{"compound": "RbErS2", "space_group": "R-3m, No. 166", "system": "P = 6 GPa", "method": "WC", "largest local magnetic moment (spin contribution) [μB]": 2.825}